Calculated properties

freestanding Hf<sub>0.5</sub>Zr<sub>0.5</sub>O<sub>2</sub> membrane with (001) faces and 5 cation layers, derived from the tetragonal P42/nmc polymorph, indexed on a 3.6 × 3.6 × 5.2 Å cell, Hf and Zr in alternate planes, bare; HSE06 on r²SCAN+rVV10 geometries (remark: not checked against measurements); surface formation energy (mean of both faces): 1.29 J/m^2; energy difference E − E<sub>m</sub> (m: bulk monoclinic P21/c phase): 537.6 meV per cation; relative energy of the parent bulk polymorph, referenced to bulk monoclinic P21/c: 124.3 meV per cation; magnitude of the vacuum potential step across the slab: 0.01 eV
vacuum-separated HfO<sub>2</sub> (100) slab containing 6 cation planes and constructed from the antipolar orthorhombic structure (space group Pbca), indexed on a 10.0 × 5.2 × 5.0 Å cell, with 2 × (O added as a peroxide) on each face per 26 Å² cell; r²SCAN on r²SCAN+rVV10 geometries (remark: not checked against measurements); surface formation energy (mean of both faces, relative to the crystal and free O2 at 0 K): 2.29 J/m^2; relative energy (references: bulk monoclinic P21/c and free O<sub>2</sub>, 0 K): 671.1 meV per cation; relative energy of the parent bulk polymorph, referenced to bulk monoclinic P21/c: 44.1 meV per cation; ΔE per O added as peroxide (from bare film + O<sub>2</sub>, ΔE < 0 favourable): 0.148 eV; magnitude of the vacuum potential step across the slab: 1.34 eV
(111)-cut slab of cubic ZrO<sub>2</sub> (P-43m) with 5 cationic layers and vacuum on both sides, at -1.5% biaxial strain, bare, held to its symmetry; PBEsol on r²SCAN+rVV10 geometries (remark: not checked against measurements; keeps its phase only while its symmetry is held); surface formation energy (mean of both faces, relative to the equally strained crystal): 1.01 J/m^2; energy relative to the unstrained bulk monoclinic (P21/c) phase: 384.4 meV per cation; vacuum level difference between the polar faces (positive minus negative): -0.07 eV
scandium trialuminide (Al<sub>3</sub>Sc) (Pm-3m, #221), (110) facet, outer planes as cut: Al2/AlSc/Al2/AlSc at depths of 0.0/1.4/2.9/4.3 Å; optB88-vdW//rev-vdW-DF2 (remark: not checked against measurements); surface formation energy (at mid-range chemical potentials): 1.38 J/m^2
titanium mononitride (TiN) (Fm-3m, #225), (201) facet, unreconstructed, vicinal to (100); RPBE on rescaled PBEsol geometries (remark: not checked against measurements); surface formation energy: 1.71 J/m^2
a free-standing (110) film of 4 cation layers cut from cubic (fluorite, Fm-3m) CeO2, bare; HSE06 on r²SCAN+rVV10 geometries (remark: not checked against measurements); surface formation energy (mean of both faces): 1.12 J/m^2; energy relative to the bulk cubic (fluorite, Fm-3m) phase: 729.0 meV per cation; magnitude of the vacuum potential step across the slab: 0.00 eV
a free-standing (110) film of 10 cation layers cut from rock salt (Fm-3m) MgO, in-plane lattice relaxed, with areas as cut, bare; r²SCAN on r²SCAN+rVV10 geometries (remark: not checked against measurements); surface formation energy (mean of both faces): 2.35 J/m^2; energy relative to the bulk rock salt (Fm-3m) phase: 362.8 meV per cation; magnitude of the vacuum potential step across the slab: 0.00 eV
unsupported ultrathin film of rutile-phase TiO<sub>2</sub> (P42/mnm) consisting of 6 cation planes parallel to (110), 2×1 cell, bare; one-shot HSE06 on r²SCAN+rVV10 orbitals and geometries (remark: not checked against measurements); surface formation energy (mean of both faces): 0.49 J/m^2
Rh2Si (Pnma), (110) surface, outer planes as cut: Rh/Rh/Rh/Si at depths of 0.0/0.2/0.6/0.8 Å, axes: 5.5 × 3.9 × 7.4 Å; RPBE//rev-vdW-DF2 (remark: not checked against measurements); surface formation energy (at mid-range chemical potentials): 2.05 J/m^2
zirconium trialuminide (ZrAl<sub>3</sub>) (I4/mmm, #139), (101) facet, outer planes as cut: Al/Zr/Al/Zr at depths of 0.0/0.5/1.0/1.4 Å, axes: 4.0 × 4.0 × 17.3 Å; rev-vdW-DF2 (remark: not checked against measurements); surface formation energy (at mid-range chemical potentials): 2.02 J/m^2; surface formation energy (Al-poor limit): 1.90 J/m^2; surface formation energy (Al-rich limit): 2.15 J/m^2
trimolybdenum silicide (Mo<sub>3</sub>Si) (Pm-3n, #223), (210) facet, outer planes as cut: Mo/Si/Mo/Mo4Si at depths of 0.0/0.5/1.1/1.6 Å; optB88-vdW//rev-vdW-DF2 (remark: not checked against measurements); surface formation energy (at mid-range chemical potentials): 2.73 J/m^2
VAl3 (I4/mmm), (213) surface, outer planes as cut: Al/V/Al/Al at depths of 0.0/0.4/0.7/1.1 Å, axes: 3.8 × 3.8 × 8.3 Å; RPBE//rev-vdW-DF2 (remark: not checked against measurements); surface formation energy (at mid-range chemical potentials): 1.73 J/m^2
titanium trialuminide (Al<sub>3</sub>Ti) (I4/mmm, #139), (110) facet, outer planes as cut: Al2/AlTi/Al2/AlTi at depths of 0.0/1.4/2.7/4.1 Å, axes: 3.8 × 3.8 × 8.6 Å; RPBE//rev-vdW-DF2 (remark: not checked against measurements); surface formation energy (at mid-range chemical potentials): 1.20 J/m^2
hafnium monosilicide (HfSi) (Pnma, #62), (201) facet, outer planes as cut: HfSi/Si/Si/HfSi at depths of 0.0/0.6/0.9/1.6 Å, axes: 6.9 × 3.8 × 5.2 Å; rev-vdW-DF2 (remark: not checked against measurements); surface formation energy (at mid-range chemical potentials): 2.71 J/m^2; surface formation energy (Si-poor limit): 2.84 J/m^2; surface formation energy (Si-rich limit): 2.57 J/m^2
unsupported (0001) nanosheet of 2 cation layers taken from the wurtzite polymorph of AlN (P6_3mc), 2×2 cell, with 3 × (F⁻ added on the positive face and H⁺ added on the negative face) per 33 Å² cell; r²SCAN on r²SCAN+rVV10 geometries (remark: not checked against measurements); surface formation energy (mean of both faces, relative to the crystal and free HF at 0 K): -0.15 J/m^2; energy relative to bulk wurtzite (P63mc) and isolated HF at 0 K: -77.9 meV per cation
8-cation-layer α-Al<sub>2</sub>O<sub>3</sub>(10-10) slab (corundum, R-3c) in vacuum, indexed on a 4.8 × 4.8 × 13.0 Å cell, bare; r²SCAN on r²SCAN+rVV10 geometries (remark: not checked against measurements); surface formation energy (mean of both faces): 2.39 J/m^2; energy relative to the bulk α (corundum, R-3c) phase: 573.7 meV per cation; magnitude of the vacuum potential step across the slab: 0.00 eV
rhodium monosilicide (RhSi) (Pnma, #62), (201) facet, outer planes as cut: RhSi/Rh/Si/Si at depths of 0.0/0.3/0.6/1.0 Å, axes: 5.6 × 3.1 × 6.4 Å; RPBE//rev-vdW-DF2 (remark: not checked against measurements); surface formation energy: 2.01 J/m^2